{"compound": "YInGa2O6", "space_group": "#8", "system": "uniaxial strain ∥ [100]: +2.4%", "method": "PET-OMAD-S (machine-learned potential)", "atomic volume [Å3/atom]": 12.4}